* B2 AlRh (Pm-3m), neutral Al-on-Rh antisite, 32-atom cell: r2SCAN meta-GGA (remark: doubtful) average DOS within approximately ±0.4 eV of the Fermi level 0.315 states/eV per atom
* TiZrHfN3 (Imm2, #44), neutral Ti_Hf, 30-atom supercell: r2SCAN+SOC average DOS within approximately ±0.4 eV of the Fermi level 0.396 states/eV per atom
* Ta2W2Ge3Si5 (Pm), Al substituting for Si (site 4 of 5), 10% Al: rSCAN average DOS within approximately ±0.4 eV of the Fermi level 0.250 states/eV per atom
* titanium aluminide (P-6m2, #187), Sc_Ti, substituted fraction x = 1/18: DFT (PBEsol) average DOS within approximately ±0.4 eV of the Fermi level 1.091 states/eV per atom
* TiZrN2 (R-3m, #166), neutral Zr_Ti, 28-atom supercell: DFT (PBE) average DOS within approximately ±0.4 eV of the Fermi level 0.399 states/eV per atom
* AlGa3SrBa (P3m1, #156), La_Sr, substituted fraction x = 1/4: vdW-DF average DOS within approximately ±0.4 eV of the Fermi level 0.559 states/eV per atom
* WGeSi (Fmm2, #42), neutral V_Ge (next to 2 Ge, 3 Si and 5 W), 27-atom supercell: DFT-LDA average DOS within approximately ±0.4 eV of the Fermi level 0.355 states/eV per atom
* Ru3Hf3As2P (P3, #143), Si_As (next to 3 Hf and 6 Ru), substituted fraction x = 1/6: DFT (PBE) average DOS within approximately ±0.4 eV of the Fermi level 0.493 states/eV per atom
* Au3Cu (Pm-3m): DFT (PBEsol) average DOS within approximately ±0.4 eV of the Fermi level 0.296 states/eV per atom
* Pt3PdSi4 (Pm), As substituting for Si (site 1 of 4), 12.5% As: WC average DOS within approximately ±0.4 eV of the Fermi level 0.304 states/eV per atom
* Mo3NbN4 (P-6m2, #187), Zr_Nb, substituted fraction x = 1/4: RPBE average DOS within approximately ±0.4 eV of the Fermi level 0.343 states/eV per atom
* Sn2Hf2S3Te3Se2 (Pm, #6): DFT-LDA average DOS within approximately ±0.4 eV of the Fermi level 0.249 states/eV per atom
* Al6MoTi (C2/m, #12), Pb_Mo, substituted fraction x = 1/6: DFT (PBE) average DOS within approximately ±0.4 eV of the Fermi level 0.357 states/eV per atom
* Ti3Mo3C2N4 (P3m1), O substituting for N (site 1 of 4), 25% O: DFT (PBEsol) average DOS within approximately ±0.4 eV of the Fermi level 0.500 states/eV per atom
* Zr2CuSb3 (P-4m2, #115): r2SCAN meta-GGA average DOS within approximately ±0.4 eV of the Fermi level 0.506 states/eV per atom
* Ba4As3 (I-43d), neutral O interstitial, 28-atom cell: DFT (PBEsol) average DOS within approximately ±0.4 eV of the Fermi level 0.627 states/eV per atom